Simulation summary

According to transition-state theory on HSE06-D3(BJ)//r²SCAN+rVV10, the reaction [C6H5N]H* + Ru(EtCp)2 → [C6H5N]Ru(EtCp)* + EtCpH (Ru(EtCp)2 = bis(ethylcyclopentadienyl)ruthenium) at a full inhibitor layer of aniline (bound by aniline → C6H6N* + H*; 1.7 per nm²) on HfO2 (amorphous, bare surface) (lateral cell area 1.19 nm², under 10 Pa of gas) (remark: not checked against measurements; crowded by its periodic images; one patch of a glass that a learned potential made; with estimated vibrations) has a log10 of the net rate per site in s⁻¹, ignoring competing reactions (150 °C) of -28.8, a log10 of the net rate per site in s⁻¹, ignoring competing reactions (250 °C) of -23.4 and a log10 of the net rate per site in s⁻¹, ignoring competing reactions (350 °C) of -19.7.

According to optB88-vdW//r²SCAN+rVV10, the reaction [C6H5O]* + Ru(tmm)(CO)3 → [C6H5O]Ru(tmm)(CO)2* + CO (Ru(tmm)(CO)3 = tricarbonyl(trimethylenemethane)ruthenium) at a full inhibitor layer of phenol (bound by phenol → C6H5O* + ½ H2; 5.6 per nm²), less one molecule per cell, on bare TiN(100) surface (1.78 nm² periodic slab model) (remark: not checked against measurements; from a constrained structure, not a true saddle) has a transition-state energy (relative to the separated reactants) of 6.58 eV and an activation barrier (from the adsorbed state) of 7.49 eV.

According to transition-state theory on optB88-vdW//r²SCAN+rVV10, the reaction Ru(EtCp)2 → C14H17Ru* + H* (by C-H scission; Ru(EtCp)2 = bis(ethylcyclopentadienyl)ruthenium) at a full inhibitor layer of thiophene (bound by thiophene → C4H3S* + ½ H2; 4.7 per nm²), less one molecule per cell, on bare Cu(111) (1.48 nm² cell, gas at 10 Pa) (remark: not checked against measurements; with estimated vibrations) has a Arrhenius activation energy of the reaction from the adsorbed state (250 °C) of 1.84 eV, a log10 of the rate constant of the reaction from the adsorbed state in s⁻¹ (250 °C) of -3.9, a log10 of the reverse rate constant in s⁻¹ (250 °C) of 6.8 and a log10 of the reaction probability per collision (250 °C) of -12.5.

At the r²SCAN+rVV10 level, the reaction Ru(tmm)(CO)3 → Ru(tmm)(CO)3* (between the inhibitors; Ru(tmm)(CO)3 = tricarbonyl(trimethylenemethane)ruthenium) at a full inhibitor layer of FC6H4NH2 (bound by FC6H4NH2 → C6H5NF* + ½ H2; 2.5 per nm²), less one molecule per cell, on clean Ru(0001) surface (1.57 nm² periodic slab model) (remark: not checked against measurements) shows a reaction energy (from the separated reactants to the adsorbed products) of -1.84 eV.

According to rev-vdW-DF2//r²SCAN+rVV10, the reaction O-H* + HfCp(NMe2)3 → O-Hf(NMe2)3* + CpH (HfCp(NMe2)3 = (cyclopentadienyl)tris(dimethylamido)hafnium) on amorphous InGaZnO4 with 6.9 OH per 100 Å² of surface (1.16 nm² periodic slab model) (remark: r2SCAN+rVV10 missed its lab check on barriers; a higher saddle may lie on the way; crowded by its periodic images; one patch of a glass that a learned potential made; the slab has a lower form) has an activation barrier (from the adsorbed state) of 0.84 eV and a transition-state energy (relative to the separated reactants) of -1.30 eV.

According to transition-state theory on rev-vdW-DF2//r²SCAN+rVV10, the reaction [C7H5O2]* + MoO2Cl2 → Cl* + [C7H5O2]MoO2Cl at a full inhibitor layer of benzoic acid (bound by PhCOOH + OH* → C7H5O2* + H2O; 3.4 per nm²) on amorphous SiO2 with 4.1 OH per 100 Å² of surface (lateral cell area 1.45 nm², under 10 Pa of gas) (remark: not checked against measurements; a higher saddle may lie on the way; from a constrained structure, not a true saddle; one patch of a glass that a learned potential made; the slab has a lower form; with estimated vibrations) has a Arrhenius activation energy of the reaction from the adsorbed state (400 °C) of 1.57 eV.

At the r²SCAN+rVV10 level, the reaction MoO2Cl* + H2 → MoHOCl(OH)* on wurtzite CoO(0001) with 5.7 bridging OH per nm² (a model of cobalt's native oxide), carrying the product of MoO2Cl2 → MoO2Cl* + Cl* (1.40 nm² cell) (remark: other bonds change too) shows a Bader charge of the reacting Mo atom at the transition state of 2.43 e and a Bader charge of the reacting O atom at the transition state of -1.09 e.

According to transition-state theory on r²SCAN+rVV10, tetrakis(dimethylamido)hafnium adsorbed on a full inhibitor layer of butanethiol (bound by BuSH → C4H9S* + ½ H2; 5.0 per nm²), less one molecule per cell, on 0.50 ML O/Mo(110) in the (2×1) phase (3-fold hollow sites) (1.82 nm² periodic slab model) (remark: not checked against measurements; the reference layer relaxed to a lower form; with estimated vibrations) has a log10 of the rate constant of molecular desorption in s⁻¹ (150 °C) of 11.8.

According to transition-state theory on optB88-vdW//r²SCAN+rVV10, dimethylbis(methylcyclopentadienyl)hafnium adsorbed on a full inhibitor layer of butanethiol (bound by BuSH → C4H9S* + ½ H2; 6.1 per nm²) on clean W(110) surface (1.48 nm² periodic slab model) (remark: not checked against measurements; with estimated vibrations) has a log10 of the rate constant of molecular desorption in s⁻¹ (150 °C) of 11.6 and a log10 of the rate constant of molecular desorption in s⁻¹ (250 °C) of 12.9.

At the r²SCAN+rVV10 level, the reaction Mo(NtBu)2(NMe2)* + H2 → MoH(NtBu)2* + HNMe2 on β-Si3N4(0001) with 6.0 OH and 6.0 NH per nm², carrying the product of O-H* + Mo(NtBu)2(NMe2)2 → O-Mo(NtBu)2(NMe2)* + HNMe2 (1.50 nm² periodic slab model) (remark: not checked against measurements; the precursor's own reaction is doubtful; the reference surface relaxed to a lower form; the slab has a lower form) shows a transition-state energy (relative to the separated reactants) of 1.35 eV, a reaction energy (from the separated reactants to the adsorbed products) of -0.13 eV, a reaction energy (from the separated reactants to the separated products) of 0.92 eV and a desorption energy of the gaseous product of 1.06 eV.

According to transition-state theory on HSE06-D3(BJ)//r²SCAN+rVV10, the reaction HfCl4 → HfCl3* + Cl* at a full inhibitor layer of aniline (bound by aniline + OH* → C6H6N* + H2O; 4.9 per nm²), less one molecule per cell, on (0001)-oriented wurtzite ZnO with a hydroxyl-terminated surface carrying 5.6 bridged OH groups/nm² (lateral cell area 1.44 nm², under 10 Pa of gas) (remark: not checked against measurements; a product has no bond to the surface, and might desorb; a surface atom is drawn up, over an unknown barrier; from a constrained structure, not a true saddle; other bonds change too; the polar slab has an unscreened field; the top may be a constrained point on the way into the layer; with estimated vibrations) has a log10 of the net rate per site in s⁻¹, ignoring competing reactions (150 °C) of -5.5, a log10 of the net rate per site in s⁻¹, ignoring competing reactions (250 °C) of -4.7 and a log10 of the net rate per site in s⁻¹, ignoring competing reactions (350 °C) of -4.1.